Simulation summary

## CdHg5Se2Te4 in Cm, at 2 GPa
r²SCAN results
remark: without LO-TO splitting
maximum zone-center phonon frequency (no LO-TO splitting): 174 cm⁻¹

## Zn4S3Se in P-4m2, at 8 GPa
Stillinger-Weber (force field) results
remark: without LO-TO splitting
maximum zone-center phonon frequency (no LO-TO splitting): 500 cm⁻¹

## In4GaAsSb4 in R3m, at 3 GPa
r²SCAN results
remark: without LO-TO splitting
maximum zone-center phonon frequency (no LO-TO splitting): 225 cm⁻¹

## ZnGeO3 in P-1
r²SCAN results
remark: without LO-TO splitting
maximum zone-center phonon frequency (no LO-TO splitting): 808 cm⁻¹